Computed values

Within ωB97M-V/C-PCM//B3LYP-D4, the aqueous cleavage of the Si-O bond of Si(OH)2-O in the ring Si(OH)2O(Si(OH)2O) (a cluster model of strained SiO2) by F⁻ (3 further explicit waters, etchant at 1 mol/L, associative path) (remark: this method missed its lab check) is found to have a ΔG(separated reactants → reactant complex) at 25 °C of -5.5 kJ mol⁻¹, a G(TS1) − G(separated reactants) for Si–F formation at 25 °C of 14.6 kJ mol⁻¹, a Gibbs free energy of the intermediate (adduct) relative to the separated reactants at 25 °C of -48.2 kJ mol⁻¹, a Gibbs free energy change ΔG on going from the separated reactants to the second TS (Si–O scission) at 25 °C of -40.2 kJ mol⁻¹ and a Gibbs energy ΔG of the post-reactive complex relative to the reactants at infinite separation (25 °C) of -78.0 kJ mol⁻¹.

one Ru adatom on Ru(0001) with substitutional Sn at x = 0.25 in the first atomic layer was studied in PBEsol (remark: not checked against measurements; functionals disagree on its spin; the added element's arrangement is assumed), where its E_d (hopping, easiest direction) equals 0.967 eV.